Simulation summary

r2SCAN gives Cu₃IrH (Imma) an energy of formation of 0.07 eV per atom.

r2SCAN gives TiMgN₂ (Pmma) (no spin) an energy of formation of -1.52 eV per atom.

r²SCAN+U gives Ba₃Ni₆V₂O₂₄As₄ (P1) an energy of formation of -2.00 eV per atom.

r²SCANh gives NiGe(OH)6 (P21) an energy of formation of -1.31 eV per atom.

HSE06 gives WCrO₆ (P2₁/c) an energy of formation of -1.67 eV per atom.

r2SCAN predicts that Ag2BeSiSe4 (I-4) has an energy of formation of -0.48 eV per atom.

r2SCAN gives CuPt2O3 (C2/m) an energy of formation of -0.56 eV per atom.

r2SCAN predicts that Li₄SiO₄ (Cmcm) has an energy of formation of -2.55 eV per atom. As measured, Li4SiO4 (P21/m) has a formation enthalpy of -543.2 kcal/mol (single crystal, 298 K).

r²SCAN+rVV10 predicts that Li4HgCdSn2S8 (Pm) has an energy of formation of -0.94 eV per atom.

HSE06 predicts that ordered Mg₀.₇₅Zn₀.₂₅O (I4/mmm) has an energy of formation of -2.46 eV per atom.

r2SCAN predicts that Ti₃C₂N (P-3m1) has an energy of formation of -1.31 eV per atom.

r2SCAN gives GaPt₂Ge (P2₁) an energy of formation of -0.43 eV per atom.